| Formula | Symmetry | Case | Theory | ΔE_sub [eV] |
|---|---|---|---|---|
| BiNb3 | Pm-3n | Cd incorporated on the Bi sublattice, 1 in 8 | PET-OMAD-S (machine-learned potential) | 0.6 |